At the r2SCAN+rVV10 on rev-vdW-DF2 geometries level, an ordered monolayer of the carboxylic acid C3H6O2 (R-COOH → RCOO* + ½ H2, R = ethyl) on bare Al(111) surface (areal density 4.84 nm⁻², 1-molecule supercell) (remark: not checked against measurements; a thicker slab binds a little more weakly) shows an energy of reaction per attached molecule starting from the unfunctionalised substrate and the gas (negative if downhill) of -1.98 eV.